DFT results

formula  space group  system  theory  remark  result
MgLaCdIn  F-43m  -  r²SCAN+D3(BJ)+SOC  -  volume 25.5 Å3/atom
GaAl2As3(100) slab  Pmn2_1  6.0 Å thin film  DFT-HSE06  -  ionization energy 5.71 eV
Ga8Si3GeO4  C2  -  DFT-r2SCAN  -  mean separation ⟨d⟩ between silicon and its 4 closest neighbors 2.367 Å; mean separation ⟨d⟩ between germanium and its 4 closest neighbors 2.396 Å
Sn4Bi2P  R-3m  (10-11) surface, 3.7 Å film  DFT-HSE06  -  D(E) averaged from about 0.2 eV below to about 0.2 eV above E_F 0.342 states/eV per atom
Fe2B(100) slab  I4/mcm  5.0 Å thin film  DFT-r2SCAN  doubtful  γ_surf 3.28 J/m^2
Y2Pt2Pd4B  I4/mmm  Ti substituting for Y, 12.5% Ti  DFT-r2SCAN  -  a 5.890 Å; c lattice constant 8.310 Å; average distance from the dopant site to its 12 nearest neighbors 2.851 Å; relative change in mean atomic volume -1.333 %
BaHfAs2  P6_3/mmc  neutral V_Ba defect, vs. pure elements, 32 atoms/cell  DFT-r2SCAN  -  energy of formation 3.72 eV
YSc3Cu4  P4/mmm  Ta_Sc defect (site 3 of 3), 1-in-12 replacement  DFT-PBEsol  doubtful: the average over energy may be far from the value at the Fermi level itself, and can even change the other way  D(E) averaged from about 0.4 eV below to about 0.4 eV above E_F 0.850 states/eV per atom
IrAl3  Pnma  -  PET-OMAD-S (machine-learned potential)  -  heat of formation -0.64 eV atom⁻¹
Ga3PAsSb  Pmn2_1  neutral As_Ga defect (next to 1 P and 3 Sb), 24 atoms/cell  DFT-r2SCAN  -  average outward displacement of the defect's nearest neighbors 0.127 Å; maximum host-atom displacement 0.218 Å
B11 TiAu  P4/nmm  Zn_Ti defect, 1-in-16 replacement  DFT-PBEsol  -  ΔE_sub 1.07 eV
TaWS3Se  Pm  free-standing 2D crystal, number of layers: 3  HSE06+D3(BJ)  doubtful  vacuum work function 5.74 eV
Be2CuGaSe4  I-42m  Ag_Cu defect, 1-in-4 replacement  DFT (LDA)  -  calculated largest gap near E_F 1.370 eV; calculated E_gap (HOMO-LUMO) 1.370 eV
TaWN  P4/nmm  -  SevenNet-0 (machine-learned potential)  -  lowest optical-branch frequency at the BZ center (negative for an imaginary mode) 80.95 cm^-1
L12 Ni3Sn  -  Re replacing Sn, 1 of 8 replaced  r²SCAN+SOC  -  D(E) averaged from about 0.4 eV below to about 0.4 eV above E_F 0.661 states/eV per atom
SrMgCu10  Pmmm  neutral V_Cu defect (site 3 of 5), 24 atoms/cell  DFT-PBEsol  -  D(E) averaged from about 0.4 eV below to about 0.4 eV above E_F 0.339 states/eV per atom
La2O(110) slab  P4/mmm  10.2 Å thin film  r²SCAN+SOC  -  vacuum work function 2.48 eV
TiMo3S7Se  Pm  neutral V_S defect (site 4 of 7), vs. pure elements, 24 atoms/cell  rVV10  -  energy of formation 1.85 eV
TiVSn(001) slab  I4/mmm  21.4 Å thin film  DFT-r2SCAN  -  D(E) averaged from about 0.2 eV below to about 0.2 eV above E_F 0.622 states/eV per atom
InAl3As3P  Pm  -  DFT-r2SCAN  -  crystallographic density D_x 3.994 g cm⁻³; mean distance to the closest neighbouring atom 2.440 Å; a 5.723 Å; lattice constant b 4.044 Å; c lattice constant 8.113 Å; β (conventional cell) 90.11 deg
Ti5VIr6  Immm  (001) surface, 18.2 Å film  DFT-r2SCAN  -  vacuum work function 4.58 eV
Cu2ZnCl4(101) slab  I-42m  4.7 Å thin film  DFT-r2SCAN  -  ionization energy 5.73 eV
Mg5Rh4Ga2  P-1  (001) surface, 14.9 Å film  DFT-r2SCAN  -  D(E) averaged from about 0.2 eV below to about 0.2 eV above E_F 0.339 states/eV per atom
In3AlN2P2  Pmm2  neutral V_In defect (site 2 of 2), vs. pure elements, 32 atoms/cell  WC  doubtful: it includes the strain energy of another functional's geometry  energy of formation 3.84 eV